Calculated properties

DFT-r2SCAN predicts that ScNi2Ge2 (P4/nmm) has an intraband plasma frequency of 4.83 eV, a √⟨v_F²⟩ of 4.82 ×10⁵ m/s, a ρ_0λ product of 10.7 ×10⁻¹⁶ Ω m², a lowest free-carrier plasma energy of 4.51 eV, a max. plasma freq. of 4.98 eV and an electrical resistivity times electron mean free path (ρ·λ) for transport along the best axis of 9.83 ×10⁻¹⁶ Ω m².
DFT-r2SCAN predicts that Tm6Ni2Sn (Immm) has an intraband plasma frequency of 1.58 eV, a √⟨v_F²⟩ of 1.77 ×10⁵ m/s, a ρ_0λ product of 38.5 ×10⁻¹⁶ Ω m², a lowest free-carrier plasma energy of 1.53 eV, a max. plasma freq. of 1.62 eV and an electrical resistivity times electron mean free path (ρ·λ) for transport along the best axis of 35.3 ×10⁻¹⁶ Ω m².
DFT-r2SCAN predicts that Ta2FeRh (P4/mmm) has an intraband plasma frequency of 4.15 eV, a √⟨v_F²⟩ of 3.14 ×10⁵ m/s, a ρ_0λ product of 10.1 ×10⁻¹⁶ Ω m², a lowest free-carrier plasma energy of 2.52 eV, a max. plasma freq. of 4.76 eV and an electrical resistivity times electron mean free path (ρ·λ) for transport along the best axis of 7.72 ×10⁻¹⁶ Ω m².
DFT-r2SCAN predicts that Mn5Pd4Au (P4/mmm) has an intraband plasma frequency of 3.50 eV, a √⟨v_F²⟩ of 6.02 ×10⁵ m/s, a ρ_0λ product of 25.5 ×10⁻¹⁶ Ω m², a lowest free-carrier plasma energy of 1.79 eV, a max. plasma freq. of 4.10 eV and an electrical resistivity times electron mean free path (ρ·λ) for transport along the best axis of 18.6 ×10⁻¹⁶ Ω m².
DFT-r2SCAN predicts that YRh3In2 (P-3m1) has an intraband plasma frequency of 2.89 eV, a √⟨v_F²⟩ of 4.64 ×10⁵ m/s, a ρ_0λ product of 30.0 ×10⁻¹⁶ Ω m², a lowest free-carrier plasma energy of 2.11 eV, a max. plasma freq. of 3.21 eV and an electrical resistivity times electron mean free path (ρ·λ) for transport along the best axis of 24.7 ×10⁻¹⁶ Ω m².
r²SCAN+rVV10 predicts that Ge3SbTe6 (P21/m) has an intraband plasma frequency of 1.78 eV, a √⟨v_F²⟩ of 4.00 ×10⁵ m/s, a ρ_0λ product of 65.6 ×10⁻¹⁶ Ω m², a lowest free-carrier plasma energy of 1.11 eV, a max. plasma freq. of 2.41 eV and an electrical resistivity times electron mean free path (ρ·λ) for transport along the best axis of 35.6 ×10⁻¹⁶ Ω m².
DFT-r2SCAN predicts that Li6Eu5Sn9 (Cmcm) has an intraband plasma frequency of 1.60 eV, a √⟨v_F²⟩ of 2.77 ×10⁵ m/s, a ρ_0λ product of 57.4 ×10⁻¹⁶ Ω m², a lowest free-carrier plasma energy of 0.81 eV, a max. plasma freq. of 2.44 eV and an electrical resistivity times electron mean free path (ρ·λ) for transport along the best axis of 26.0 ×10⁻¹⁶ Ω m².
DFT-r2SCAN gives NbRuPd (Cmcm) an intraband plasma frequency of 4.41 eV, a √⟨v_F²⟩ of 3.99 ×10⁵ m/s, a ρ_0λ product of 11.4 ×10⁻¹⁶ Ω m², a lowest free-carrier plasma energy of 2.62 eV, a max. plasma freq. of 5.23 eV and an electrical resistivity times electron mean free path (ρ·λ) for transport along the best axis of 8.56 ×10⁻¹⁶ Ω m².